formula; case; functional; remark; thermodynamic charge-state transition energy (+1/-1) measured from the valence band top of 4H-SiC [eV]
P on Si's site near the interface of nitrided SiO2 on 4H-SiC(11-20); 2.2 Å into the 4H-SiC from interface 1; TASK; "one site in one model; one charge is only metastable; the same calculation in HSE06 missed its lab check"; 3.10